Q: What does r²SCAN give for a Nb substitutional (Nb_Si) in silicon (Si)?
A: The minimum Nb–Si interatomic distance in charge state +1 is 2.46 angstrom, the distance of the Nb atom from the lattice site, charge +1 is 0.89 angstrom, the minimum Nb–Si interatomic distance in charge state 0 is 2.47 angstrom, the distance of the Nb atom from the lattice site, charge 0 is 0.71 angstrom, the minimum Nb–Si interatomic distance in charge state -1 is 2.47 angstrom and the distance of the Nb atom from the lattice site, charge -1 is 0.13 angstrom.

Q: What does HSE06 give for a Nb substitutional on Si (Nb_Si) in GeSi3 (P-4m2, tetragonal) (an ordered alloy, on the 2g site with 2 Si + 2 Ge neighbours at a mean 2.38 Å)?
A: The minimum Nb–Si interatomic distance in charge state +1 is 2.46 angstrom, the distance of the Nb atom from the lattice site, charge +1 is 0.89 angstrom, the minimum Nb–Si interatomic distance in charge state 0 is 2.47 angstrom, the distance of the Nb atom from the lattice site, charge 0 is 0.49 angstrom, the minimum Nb–Si interatomic distance in charge state -1 is 2.50 angstrom and the distance of the Nb atom from the lattice site, charge -1 is 0.02 angstrom.